{"compound": "monoclinic Nb6Cr", "space_group": "#12", "method": "r2SCAN", "minimum distance from Nb to its nearest neighbors [angstrom]": 2.691, "longest Nb–neighbour distance in the first coordination sphere [angstrom]": 3.384}